DFT results

At the r2SCAN level, Ba3Zn11 (Immm) shows a reflectivity at 450 nm of 56 %, a reflectivity at 550 nm of 52 %, a reflectivity at 633 nm of 53 % and a reflectivity at 650 nm of 54 %.

According to r²SCAN+rVV10 shifted to the HSE06 gap, Rb2AgNp3S8 (P1) has a long-wavelength limit of the optical refractive index n_∞ of 2.66, a high-frequency relative permittivity of 7.08, a refractive index n (λ = 589 nm) of 2.24, a zero-frequency electronic birefringence Δn(0) of 0.719, a Δn at 589 nm of 0.057 and a lowest photon energy with direct absorption coefficient α_dir ≥ 1 μm⁻¹ of 0.89 eV.

At the r²SCAN+U level, Sr2MnO4 (I4/mmm) shows an enthalpy of formation of -2.74 eV/atom.

At the r2SCAN level, Ca3Pd9AuB2 (P-3m1) shows a main component V_zz of the EFG tensor at B of -0.15 ×10²¹ V/m², an EFG asymmetry parameter η at the B site of 0.00, a magnitude of C_Q(B) of 0.152 MHz and a highest zero-field quadrupole resonance frequency of the B nuclei of 0.076 MHz.

According to r²SCAN+rVV10, CAs2O5 (P1) has a 2p orbital population per O atom (occupied states) of 4.7 and a centroid of the occupied O 2p PDOS (E_VBM = 0) of -3.70 eV.

At the r2SCAN level, TiMoP2 (P-3m1) shows a reflectivity at 450 nm of 48 %, a reflectivity at 550 nm of 53 %, a reflectivity at 633 nm of 57 % and a reflectivity at 650 nm of 58 %.

At the r²SCAN+rVV10 level, CuAs2Cl (R3m) shows a centroid of the occupied Cl 3p PDOS (E_VBM = 0) of -4.20 eV.

At the r2SCAN level, Mg8NiGa2 (C2/m) shows a modulus of rigidity (G) of 27.1 GPa, an E-modulus of 69.0 GPa, a negative ratio of transverse to axial strain of 0.27, a mass density of 3.07 g/cm3, a K of 50.8 GPa and a universal anisotropic index of 0.93.